Computed values

Crystal, Space group, Theory, Hyperbolic bandwidth [eV], Absorptive part ε_2 of the interband dielectric function averaged from 800 to 2500 nm
C14 CaAl2, "P6_3/mmc, #194", r2SCAN, 0.00, 44
YAl5, "P6_322, #182", r2SCAN, 0.00, 84
Ca3AgAl3Sn2, "P-62m, #189", r2SCAN, 0.00, 30
SrNi3Ge2, "P6_3/mmc, #194", r2SCAN, 0.31, 17
Ti3Mn2Cu, "P4/mmm, #123", r2SCAN, 0.00, 30
LaYAg3, "Cmcm, #63", r2SCAN, 0.00, 43
CaScAg6, "C2/m, #12", r2SCAN, 0.00, 37
BaPd3In2, "P6/mmm, #191", r2SCAN, 0.00, 26
Cu11Zn, P2/m, r2SCAN, 0.00, 3.5
Nb2PdCu, "P4/mmm, #123", r2SCAN, 0.00, 41
Y6Ru5Pt, "Immm, #71", r2SCAN, 0.00, 20
Zn3GaAl12, "P4/mmm, #123", r2SCAN, 0.00, 49